First-principles data

r2SCAN gives monoclinic AgPt3Au2 (C2) (-0.8% biaxial strain in the (001) plane) an average DOS within approximately ±0.2 eV of the Fermi level of 0.612 states/eV per atom, an energy difference ΔE with respect to the unstrained lattice of 1.703 meV atom⁻¹ and a mean in-plane stress σ_∥ (positive = tensile) of -2.126 GPa. PBE gives monoclinic Ru2Pd2Si3Ge (Pm) a formation energy from the elements of -0.54 eV atom⁻¹.